Computed values

HSEsol gives monoclinic HgBa2O2I2 [C2/m, monoclinic] an E_f of -1.96 eV atom⁻¹.
r²SCAN predicts that tetragonal Co2SrAs2 [I4/mmm, tetragonal] has an E_f of -0.61 eV atom⁻¹.
r²SCAN predicts that Sr2Cd6In [P-3m1] has an E_f of -0.31 eV atom⁻¹.
HSE gives orthorhombic barium zinc oxysulfide [Cmcm, orthorhombic] an E_f of -1.93 eV atom⁻¹.
r²SCAN gives tetragonal InAg6Mg2 [P4_2/mnm, tetragonal] an E_f of -0.12 eV atom⁻¹.
B3LYP predicts that trigonal barium zincate [P3_121, trigonal] has an E_f of -2.26 eV atom⁻¹.
r²SCAN gives trigonal In4Sc2O9 [P-3c1, trigonal] an E_f of -2.48 eV atom⁻¹.
r²SCAN predicts that orthorhombic Ta2HfC3 [Immm, orthorhombic] has an E_f of -0.85 eV atom⁻¹.
r²SCAN+rVV10 gives tetragonal SnBa4Sb [I4_1/amd, tetragonal] an E_f of -0.92 eV atom⁻¹.
r²SCAN predicts that tetragonal Ru3CoCa2Si4 [P-4m2, tetragonal] has an E_f of -0.71 eV atom⁻¹.
r²SCAN+U predicts that rhombohedral MgCoTiP3O12 [R3c, rhombohedral] has an E_f of -2.55 eV atom⁻¹.
r²SCAN predicts that hexagonal Fe12Nd2P7 [P-6, hexagonal] has an E_f of -0.51 eV atom⁻¹.